Simulation summary

| Compound | Symmetry | Theory | Result |
|---|---|---|---|
| BaNi2Cu2Au2ZnSn2 | Cmmm, No. 65 | r²SCAN | crystal density 8.83 g/cc; E_compound − E_competing phases 229 meV/atom; atomisation energy per atom 3.55 eV/atom; N(E_F) 0.42 per eV per atom |
| Zn3NiS5 | Pmn2_1, No. 31 | r²SCAN+rVV10 | crystal density 4.23 g/cc; atomisation energy per atom 3.58 eV/atom |